Calculated properties

1. SbAsSe3 in Pnma, (001) surface: HSE06, as a correction to r²SCAN+rVV10 ionisation energy by HSE06 at the most stable face 5.23 eV, electron affinity by HSE06 4.37 eV
2. (101) S4 Sn1 Zn2 surface in I$\bar{4}$2m, #121: HSE06, as a correction to r²SCAN+rVV10 ionisation energy by HSE06 at the most stable face 7.02 eV, electron affinity by HSE06 4.22 eV
3. (010) Ag2 Be1 S4 Si1 surface in Pc, #7: HSE06, as a correction to r²SCAN+rVV10 ionisation energy by HSE06 at the most stable face 6.79 eV, electron affinity by HSE06 3.20 eV
4. Ag2HgSnTe2Se2 in C2, (100) surface: HSE06, as a correction to r²SCAN+rVV10 ionisation energy by HSE06 at the most stable face 5.20 eV, electron affinity by HSE06 4.68 eV
5. (102) Cd2 Cu1 Ga1 Te4 surface in I$\bar{4}$, #82: HSE06, as a correction to r²SCAN+rVV10 ionisation energy by HSE06 at the most stable face 5.41 eV, electron affinity by HSE06 4.09 eV
6. RhAs$_{2}$ (rhodium diarsenide) in P2$_{1}$/c, #14, (100)-oriented surface: HSE06, as a correction to r²SCAN+rVV10 ionisation energy by HSE06 at the most stable face 5.21 eV, electron affinity by HSE06 4.50 eV
7. Te4O9 in R-3, (0001) surface: HSE06, as a correction to r²SCAN+rVV10 ionisation energy by HSE06 at the most stable face 7.37 eV, electron affinity by HSE06 3.65 eV
8. Dy2Te4SO14 in P-1, (010) surface: HSE06, as a correction to r²SCAN+rVV10 (remark: 4f levels left out) ionisation energy by HSE06 at the most stable face 8.20 eV, electron affinity by HSE06 3.30 eV
9. CuScTeS in P3m1, (11-20) surface: HSE06, with the vacuum from r²SCAN+rVV10 ionisation energy by HSE06 at the most stable face 4.69 eV, electron affinity by HSE06 3.53 eV
10. (100) Ge1 S1 Se1 surface in P2$_{1}$/c, #14: HSE06, as a correction to r²SCAN+rVV10 ionisation energy by HSE06 at the most stable face 6.53 eV, electron affinity by HSE06 3.91 eV
11. BiCuO2 in P21/m, (001) surface: HSE06, as a correction to r²SCAN+rVV10 ionisation energy by HSE06 at the most stable face 5.09 eV, electron affinity by HSE06 3.26 eV
12. rock-salt ScN in Fm-3m, (100) surface: HSE06, as a correction to r²SCAN ionisation energy by HSE06 at the most stable face 4.10 eV, electron affinity by HSE06 3.19 eV
13. (010) F5 O2 Sb3 surface in P2/c, #13: HSE06, as a correction to r²SCAN+rVV10 ionisation energy by HSE06 at the most stable face 7.32 eV, electron affinity by HSE06 2.36 eV
14. (001) Ag1 As2 In3 Te2 surface in P$\bar{4}$m2, #115: HSE06, as a correction to r²SCAN+rVV10 ionisation energy by HSE06 at the most stable face 5.06 eV, electron affinity by HSE06 4.50 eV
15. LiSbO2 in C2/c, (010) surface: HSE06, as a correction to r²SCAN+rVV10 ionisation energy by HSE06 at the most stable face 5.59 eV, electron affinity by HSE06 2.70 eV